{"formula": "polar orthorhombic Hf0.5Zr0.5O2 (space group Pca2_1) with 12.5% of the cations replaced by Sc and 6.25% by W", "case": "mechanically free, single Hf13Zr13Sc4W2O64 SQS, monodomain, long axis as 1, polarization as 3, sign of P taken from the fluorite reference", "xc": "r2SCAN+rVV10", "remark": "not checked against measurements", "e33 [C/m2]": -1.74, "e31 [C/m2]": -2.28, "e32 [C/m2]": -1.86, "e15 [C/m2]": -0.40, "e24 [C/m2]": 0.61}
{"formula": "amorphous oxide with a metal composition of In:Ga:Zn = 3:1:2", "case": "O atom (bonded to 2 In and 2 Zn; to 2 In and 1 Zn without the defect; 3.80 Å from the defect) at an O vacancy (charge 0; the missing O was bonded to 2 In, 1 Ga and 1 Zn; nearest metals In at 1.7 Å, Ga at 1.8 Å, In at 2.7 Å, Zn at 2.7 Å and Ga at 3.6 Å)", "xc": "HSE06 on r2SCAN geometries", "remark": "such values missed their lab check; a learned potential made the glass", "¹⁷O C_Q [MHz]": -3.55}
{"formula": "bare TiN(100)", "case": "C atom (bonded to H and 2 C, and to Ti of the surface; one of 2 alike) of intact adsorbed CoCp(CO)2, coverage 0.86 per nm²", "xc": "RPBE ΔSCF on r2SCAN+rVV10 geometries", "remark": "its lab check passed, but had no case like this; partly dissociated, with a bond stretched by over 18%", "C 1s binding energy (referenced to the Fermi level, calibrated to one measured line) [eV]": 284.29}
{"formula": "ruthenium metal", "sg": "P63/mmc", "case": "cleavage fracture on a (0001) plane decorated with Te_Ru substitutional defects, 1 Te per 4 primitive in-plane unit cells (planar density 3.95 × 10¹⁴ cm⁻²), electrically neutral cell, fracture plane between layers initially 2.13 Å apart", "xc": "r²SCAN", "traction at a rigid opening displacement of 2.2 Å [GPa]": 5.44}
{"formula": "bond-breaking step CH2CHCHCH2* → CH2CHCCH2* + H* on oxygen-precovered rhodium (211), 5.6 O nm⁻²", "case": "supercell area of 1.07 nm²", "xc": "optB88-vdW//rev-vdW-DF2", "remark": "not checked against measurements; the layer rearranges into a higher form than its reference, and a lower one may exist; the search may have missed a lower arrangement of the layer", "ΔE of reaction with adsorbates at infinite separation [eV]": 0.73}
{"formula": "amorphous In-Ga-Zn oxide (In:Ga:Zn = 1:4:1)", "case": "Ga atom (with a share of the trapped electrons; neighbours O at 1.91, 1.95 and 1.95 Å; nearest metal Ga at 2.48 Å; 4.45 Å from the defect) at an O vacancy holding one H (charge -1; as H on metal; the missing O was bonded to 1 In and 3 Ga; nearest metals Ga at 1.8 Å, Ga at 2.0 Å, In at 2.5 Å, Ga at 2.5 Å and Ga at 3.1 Å)", "xc": "r2SCAN ΔSCF", "remark": "not checked against measurements; a learned potential made the glass; metals trap two of the electrons, and in HSE06 such forms are almost never as stable as charge +1; without the cell's charged background, about 0.2 eV higher per unit of positive charge", "Ga 2p XPS binding energy shift vs. the mean over Ga atoms in the defect-free film [eV]": -0.60}
{"formula": "AlH(CH3)2/Cl-covered γ-TiAl(110) (Al-terminated, 8.8 Cl/nm²)", "case": "supercell area of 1.37 nm²", "xc": "r2SCAN+rVV10//rev-vdW-DF2", "remark": "the same calculation in rev-vdW-DF2 missed its lab check on clean surfaces; the surface itself rearranges; the layer rearranges into a lower form than its reference; it may split as it lands; the layer has a lower arrangement that the search missed; the search may have missed a lower arrangement of the layer; may include a further rebuilding of the surface; the layer is metastable; the slab's lower magnetic state isn't used", "energy of adsorption (negative = exothermic) [eV]": -1.58}
{"formula": "the gas-phase ion-pair formation e⁻ + HfEt(NMe2) → HfEt⁻ + NMe2⁺ (rearranged) + e⁻", "xc": "B2GP-PLYP-D3(BJ)//ωB97X-D3(BJ)", "remark": "not checked against measurements; the spin-orbit correction may lower a closed shell slightly too much", "reaction threshold energy from thermochemistry at 0 K [eV]": 9.85}
{"formula": "gas-phase formation of SiH(NH2)3 and HCl from SiHCl(NH2)2 and NH3 by protonolysis", "xc": "transition-state theory with Eckart tunneling on ωB97M-V//ωB97X-D3(BJ)", "remark": "this method missed its lab check on rates", "log10(k_∞/cm³ molecule⁻¹ s⁻¹) at 100 °C": -17.9, "log10(k_∞/cm³ molecule⁻¹ s⁻¹) at 200 °C": -17.2, "log10(k_∞/cm³ molecule⁻¹ s⁻¹) at 300 °C": -16.7, "log10(k_∞/cm³ molecule⁻¹ s⁻¹) at 400 °C": -16.4}
{"formula": "α-cristobalite SiO2(101) with 4.9 single silanols per nm²", "case": "reaction O-As(OEt)2* + Sb(SiMe3)3 → O-As(OEt)(Sb(SiMe3)2)* + SiMe3(OEt) (ligand swap with a co-reactant; following O-H* + As(OEt)3 → O-As(OEt)2* + EtOH; the grafted As is bonded to one O of the surface), 1.63 nm² cell", "xc": "r2SCAN+rVV10", "zero-point correction to E_a from the adsorbed state [eV]": -0.03, "ΔE_ZPE of the TS with respect to the separated reactants [eV]": -0.02, "ZPE shift of the initial-state adsorption energy (before reaction) [eV]": 0.00, "ΔZPE of reaction (separated reactants → separated products) [eV]": 0.01}
{"formula": "beryllium interstitial in amorphous Cu50Ta50", "case": "relaxed from the largest voids, site-averaged", "xc": "r²SCAN", "remark": "a learned potential made the glass", "magnetic moment of Be at the saddle point of the lowest-barrier hop [μ_B]": 0, "d_NN(Be) at the saddle point of the lowest-barrier hop [Å]": 2.06}
{"formula": "β-gallia", "sg": "C2/m", "case": "cadmium-for-gallium substitution (Cd_Ga), Ga site with O coordination number 6 and average bond distance 2.00 Å, supercell moment 1 μB for charge 0, 0 μB for charge -1", "xc": "HISS", "remark": "this method missed its lab check", "(−1/0) defect level above the top of the valence band [eV]": 1.43, "(−1/0) defect level below the bottom of the conduction band [eV]": 3.96}